{"compound": "intermetallic PdAg₅Sn₂", "space_group": "P3m1, No. 156", "method": "DFT-r2SCAN", "DOS near EF (about ±0.4 eV) [states/eV per atom]": 0.320}
{"compound": "intermetallic PdAl₂", "space_group": "Fm3̄m, No. 225", "system": "Li-on-Pd substitution, 1 out of 8", "method": "DFT-PBEsol", "DOS near EF (about ±0.4 eV) [states/eV per atom]": 0.391}
{"compound": "intermetallic YPdGa₂", "space_group": "Cmcm, No. 63", "method": "DFT-HSE06", "DOS near EF (about ±0.4 eV) [states/eV per atom]": 0.337}
{"compound": "intermetallic Hf₂Ti₂Al₃", "space_group": "Cmmm, No. 65", "system": "Zr-on-Hf substitution, 1 out of 8", "method": "WC", "DOS near EF (about ±0.4 eV) [states/eV per atom]": 0.627}
{"compound": "intermetallic Ca₂Ir₄Ga₃Al", "space_group": "P4̄m2, No. 115", "system": "In-on-Ga substitution (4-fold site), 1 out of 12", "method": "DFT-PBEsol", "DOS near EF (about ±0.4 eV) [states/eV per atom]": 0.425}
{"compound": "LaCu₂GeSi", "space_group": "I4mm, No. 107", "system": "neutral Cu-on-La antisite defect, 25-atom host supercell", "method": "vdW-DF3-opt2", "DOS near EF (about ±0.4 eV) [states/eV per atom]": 0.331}
{"compound": "intermetallic TiCoNi₂Al₄", "space_group": "P4/mmm, No. 123", "system": "Nb-on-Ti substitution, 1 out of 4", "method": "r2SCAN+SOC", "DOS near EF (about ±0.4 eV) [states/eV per atom]": 0.527}
{"compound": "intermetallic Ru₄IrNi₂", "space_group": "P3m1, No. 156", "system": "Mn-on-Ni substitution (site 4 of 4), 25% Mn-doped", "method": "WC", "DOS near EF (about ±0.4 eV) [states/eV per atom]": 1.024}
{"compound": "hafnium titanium selenide (Hf₃TiSe₈)", "space_group": "P2/m, No. 10", "system": "As-on-Se substitution (site 3 of 4), 12.5% As-doped", "method": "r2SCAN+D3(BJ)", "DOS near EF (about ±0.4 eV) [states/eV per atom]": 0.241}
{"compound": "Sn₂Si₃C₂Ge₃", "space_group": "I4̄m2, No. 119", "system": "In-on-Si substitution (next to 4 C), 1 out of 15", "method": "BEEF-vdW", "DOS near EF (about ±0.4 eV) [states/eV per atom]": 0.095}
{"compound": "eta-AuSn₄", "space_group": "Ccce, No. 68", "method": "DFT (LDA)", "DOS near EF (about ±0.4 eV) [states/eV per atom]": 0.429}
{"compound": "Zr4Zn6AlSn5", "space_group": "Fmmm", "method": "DFT-r2SCAN", "DOS near EF (about ±0.4 eV) [states/eV per atom]": 0.408}